Computed values

Crystal	Functional	Nearest-neighbour N_ads–Ni_surf distance [Å]	Nearest-neighbour Si_ads–Ni_surf distance [Å]	Maximum C-N bond length within the adsorbate [Å]	C–C bond distance in the adsorbate [Å]	N-Si bond length of the adsorbed species [Å]	Si-C bond length of the adsorbed species [Å]
Si(CH3)(N(C(CH3)(NCH3))(CH3)) surface species on the Ni (111) facet	rev-vdW-DF2	1.95	2.16	1.48	1.50	1.92	1.89